The (21-30) surface of Mg2Cu3Be in P63/mmc was studied in GGA-PBEsol, where its work function φ equals 3.98 eV.

Within r²SCAN, the (10-12) facet of C40 WSi2 is found to have a work function φ of 4.78 eV. Experimentally, WSi2 (I4/mmm) has a work function of 4.62 eV.

The (10-10) facet of W3TlTe3 in P6_3/m was studied in r2SCAN+rVV10, where its work function φ equals 3.57 eV.

Within RPBE, the (10-10) facet of In3Ni in P-3m1 (no spin) is found to have a work function φ of 3.68 eV.

Within r²SCAN, the (101) facet of Al2HfGe in I4/mmm is found to have a work function φ of 4.26 eV.

The (100) facet of CoGeSb in P2_1/c was studied in r²SCAN, where its work function φ equals 4.68 eV.

Within r²SCAN, the (112) facet of Ga5CoTi in P4/mmm (no spin) is found to have a work function φ of 4.62 eV.

The (0001) facet of Ir3Re in P6_3/mmc was studied in r²SCAN, where its work function φ equals 5.48 eV.